Computed values

Calculations on the (0 1 0) surface of WInO4 [P21/c, monoclinic] (7.2 Å film) with HSE yield a density of electronic states g(E) within roughly 0.2 eV on either side of the Fermi level of 0.293 states/eV per atom.

Calculations on the (11-20) surface of NiAuIn2 [P-3m1, trigonal] (8.3 Å film) with r²SCAN yield a density of electronic states g(E) within roughly 0.2 eV on either side of the Fermi level of 0.422 states/eV per atom.

Calculations on the (11-20) surface of La3ZnN [R-3c, rhombohedral] (10.6 Å film) with HSE yield a density of electronic states g(E) within roughly 0.2 eV on either side of the Fermi level of 0.571 states/eV per atom.

With LDA, we obtain for a (10-10) slab of CoAuSn4 (about 8 Å thick ({211} on the underlying cubic axes), with Sb for the outermost Sn) (remark: doubtful: a label or description may not fit the structure that was computed) a density of electronic states g(E) within roughly 0.2 eV on either side of the Fermi level of 0.565 states/eV per atom.

With r²SCAN, we obtain for the (1 1 0) surface of Cr3CN [Cmcm, orthorhombic] (5.3 Å film) a density of electronic states g(E) within roughly 0.2 eV on either side of the Fermi level of 0.840 states/eV per atom.

Calculations on a 2D sheet of Hf3TaSe4Te4 [Cm, monoclinic] (1 layer) with MS1 yield a density of electronic states g(E) within roughly 0.2 eV on either side of the Fermi level of 0.392 states/eV per atom.

With r²SCAN, we obtain for a 2D sheet of 4Hb-TaS2 [P63/mmc, hexagonal] (2 layers) a density of electronic states g(E) within roughly 0.2 eV on either side of the Fermi level of 0.589 states/eV per atom.

Calculations on the (11-20) surface of SrMgAgZn [R3m, rhombohedral] (4.7 Å film) with BEEF-vdW yield a density of electronic states g(E) within roughly 0.2 eV on either side of the Fermi level of 0.775 states/eV per atom.

With HISS, we obtain for the (10-10) surface of Zr3Ir2RhGa3 [P-62m, hexagonal] (18.6 Å film) (remark: doubtful) a density of electronic states g(E) within roughly 0.2 eV on either side of the Fermi level of 0.448 states/eV per atom.

Calculations on the (1 1 0) surface of Mg4Ga2N [I41/amd, tetragonal] (7.5 Å film) with HSE (remark: doubtful) yield a density of electronic states g(E) within roughly 0.2 eV on either side of the Fermi level of 0.355 states/eV per atom.

Calculations on the (11-20) surface of MnCuGa [P-6m2] (6.1 Å film) with BEEF-vdW yield a density of electronic states g(E) within roughly 0.2 eV on either side of the Fermi level of 0.634 states/eV per atom, a spin polarization near E_F of -38.24 % and a maximum atom-resolved spin moment of 3.371 μB.

Calculations on a (101) film of ZrTiAg (about 10 Å thick) with optB88-vdW yield a density of electronic states g(E) within roughly 0.2 eV on either side of the Fermi level of 1.273 states/eV per atom.